DFT results

When Co2 Ge4 Tm3 (C2/m) is calculated with r²SCAN, the Bader volume averaged over Tm sites is 15.5 Å^3, the Bader volume averaged over Co sites is 14.4 Å^3 and the Bader volume averaged over Ge sites is 21.7 Å^3.

We ran r²SCAN+rVV10 on C14H19NO4S (P21) and found that its V_zz(N) is -7.38 ×10²¹ V/m², its quadrupole asymmetry parameter for nitrogen is 0.47, its N quadrupolar coupling constant C_Q (absolute value) is 3.65 MHz, its position of the highest-frequency peak in the nitrogen NQR spectrum is 3.17 MHz, its V_zz(S) is -27.9 ×10²¹ V/m² and its quadrupole asymmetry parameter for sulfur is 0.57.